Compound  Space group  Functional  Remark  Result  measured
Ge1 Ni2 Si1  #11  MACE-MPA-0 (machine-learned potential)  -  shear modulus (Hill average) 65.97 GPa; Young's modulus (Hill average) 172.6 GPa  -
Ga1 In5 Se6  #8  PET-MAD-S 1.6+D3(BJ) (machine-learned potential)  -  shear modulus (Hill average) 16.06 GPa; Young's modulus (Hill average) 40.82 GPa; Poisson's ratio (Hill average) 0.271  -
Ge1 Te1 Th1  #139  SevenNet-l3i5 (machine-learned potential)  -  shear modulus (Hill average) 28.32 GPa; Young's modulus (Hill average) 74.03 GPa; elastic constant C11 101.0 GPa; elastic constant C12 47.83 GPa; elastic constant C13 49.58 GPa; elastic constant C33 82.38 GPa  -
NiAuSn8  C222  PET-OMat-S (machine-learned potential)  -  shear modulus (Hill average) 15.72 GPa; Young's modulus (Hill average) 42.65 GPa  -
Co4 Ge3 Si1  #8  SevenNet-l3i5 (machine-learned potential)  -  shear modulus (Hill average) 64.52 GPa; Young's modulus (Hill average) 170.2 GPa  -
Au2Cu2InSn3  P3m1  MACE-MPA-0 (machine-learned potential)  -  shear modulus (Hill average) 20.05 GPa; Young's modulus (Hill average) 54.99 GPa; highest zone-centre vibration of the computed cell 181.4 cm⁻¹  -
Bi1 Fe1 Mn1 O6 Ru1  #146  CHGNet 0.3.0 (machine-learned potential)  not the ground state  shear modulus (Hill average) 33.32 GPa; Young's modulus (Hill average) 90.88 GPa; elastic constant C11 180.8 GPa; elastic constant C12 111.5 GPa; elastic constant C13 84.51 GPa; elastic constant C33 119.0 GPa  -
Ni1 Sn8 Zn1  #21  PET-OMat-S (machine-learned potential)  -  shear modulus (Hill average) 15.57 GPa; Young's modulus (Hill average) 42.03 GPa  -
Co2 Ge2 Ni1  #156  PET-OMat-S (machine-learned potential)  -  shear modulus (Hill average) 60.01 GPa; Young's modulus (Hill average) 160.7 GPa; elastic constant C11 260.1 GPa; elastic constant C12 155.1 GPa; elastic constant C13 88.54 GPa; elastic constant C33 313.8 GPa  -
Hg2 S1 Se1  #156  PBEsol  doubtful  shear modulus (Hill average) 14.08 GPa; Young's modulus (Hill average) 38.89 GPa; elastic constant C11 73.81 GPa; elastic constant C12 48.59 GPa; elastic constant C13 39.25 GPa; elastic constant C33 87.56 GPa  -
HfPtS4  P2/m  MACE-MPA-0+D3(BJ) (machine-learned potential)  -  shear modulus (Hill average) 23.06 GPa; Young's modulus (Hill average) 59.91 GPa; Poisson's ratio (Hill average) 0.299  -
Hg1 Nb4 Sn1 Ta2  #6  SevenNet-l3i5 (machine-learned potential)  -  shear modulus (Hill average) 38.84 GPa; Young's modulus (Hill average) 108.4 GPa; highest zone-centre vibration of the computed cell 194.0 cm⁻¹; energy of mixing from Nb6HgSn and Ta6HgSn in the Pm-3 structure -4.857 meV/atom; Poisson's ratio (Hill average) 0.395; longitudinal speed of sound in a polycrystal 4.405 km/s  -
double perovskite Cs₂AgInBr₆  -  MACE-MPA-0 (machine-learned potential)  doubtful: the cell is unstable against strain in DFT  shear modulus (Hill average) 8.99 GPa; Young's modulus (Hill average) 23.63 GPa; elastic constant C11 33.41 GPa; elastic constant C12 15.09 GPa; elastic constant C44 8.88 GPa; Poisson's ratio (Hill average) 0.314  -
ZrC  P63/mmc  MACE-MPA-0 (machine-learned potential)  -  shear modulus (Hill average) 141.5 GPa; Young's modulus (Hill average) 351.9 GPa; elastic constant C11 444.9 GPa; elastic constant C12 143.5 GPa; elastic constant C13 122.1 GPa; elastic constant C33 397.7 GPa  ZrC (Fm-3m): shear modulus 172 GPa (single crystal, 298 K), Young's modulus 400 GPa (298 K)
Ge1 Hf2 O8 Si1  #82  PBEsol  -  shear modulus (Hill average) 103.7 GPa; Young's modulus (Hill average) 272.8 GPa; elastic constant C11 442.6 GPa; elastic constant C12 196.3 GPa; elastic constant C13 150.3 GPa; elastic constant C33 356.3 GPa  -
Cd3 O4 Zn1  #221  PBE  -  shear modulus (Hill average) 46.47 GPa; Young's modulus (Hill average) 124.8 GPa; Poisson's ratio (Hill average) 0.343; longitudinal speed of sound in a polycrystal 5.079 km/s; transverse speed of sound in a polycrystal 2.481 km/s; elastic Debye temperature 354.5 K  -
N2 Ta1 V1  #157  PET-OMAD-S (machine-learned potential)  -  shear modulus (Hill average) 167.4 GPa; Young's modulus (Hill average) 421.1 GPa; elastic constant C11 484.9 GPa; elastic constant C12 218.5 GPa; elastic constant C13 139.6 GPa; elastic constant C33 642.8 GPa  -
Au1 Na3 O1  #221  PBEsol  -  shear modulus (Hill average) 21.65 GPa; Young's modulus (Hill average) 53.75 GPa; elastic constant C11 69.44 GPa; elastic constant C12 17.18 GPa; elastic constant C44 19.09 GPa; highest zone-centre vibration of the computed cell 368.5 cm⁻¹  -
Ge1 Hf1 O8 Sn2  #71  SevenNet-l3i5 (machine-learned potential)  -  shear modulus (Hill average) 87.58 GPa; Young's modulus (Hill average) 226.7 GPa  -
Mg4 N8 Si3 Sn1  #160  PBE  -  shear modulus (Hill average) 69.02 GPa; Young's modulus (Hill average) 177.0 GPa; elastic constant C11 253.3 GPa; elastic constant C12 87.39 GPa; elastic constant C13 60.85 GPa; elastic constant C33 292.6 GPa  -
In4 P3 Sb1  #215  LDA  -  shear modulus (Hill average) 28.69 GPa; Young's modulus (Hill average) 74.63 GPa; elastic constant C11 88.23 GPa; elastic constant C12 49.46 GPa; elastic constant C44 37.32 GPa; Poisson's ratio (Hill average) 0.301  -
Ga3 In9 S2 Se9 Te1  #157  MACE-MPA-0+D3(BJ) (machine-learned potential)  -  shear modulus (Hill average) 15.08 GPa; Young's modulus (Hill average) 38.15 GPa; highest zone-centre vibration of the computed cell 285.3 cm⁻¹; energy of mixing from In3GaSe3S and In3GaSe3Te in the P3m1 structure -2.688 meV/atom  -
Mg1 O4 Si1 Zn1  #74  MACE-MPA-0 (machine-learned potential)  -  shear modulus (Hill average) 87.67 GPa; Young's modulus (Hill average) 224.0 GPa; highest zone-centre vibration of the computed cell 775.1 cm⁻¹  -
As5 Ga4 In1  #82  PBEsol  -  shear modulus (Hill average) 38.09 GPa; Young's modulus (Hill average) 96.22 GPa; elastic constant C11 110.7 GPa; elastic constant C12 41.91 GPa; elastic constant C13 50.18 GPa  -